Crystal; System; Theory; Remark; Result
gaseous bromine trifluoride (BrF3); "F atom (bonded to Br; F-Br 1.83 Å; one of 2 alike), isolated molecule"; all-electron r2SCAN ΔSCF on r2SCAN+rVV10 geometries; -; F 1s binding energy shift relative to F bonded to H in gas-phase HF -2.35 eV
a Ga vacancy with added H near the interface of Al2O3 on GaN(0001); 3.4 Å into the GaN from interface 1, the Ga face, (0001), of GaN against Al2O3; TASK; "one site in one model; the same calculation in HSE06 missed its lab check"; defect transition level (-1/-2) above EV of GaN 1.33 eV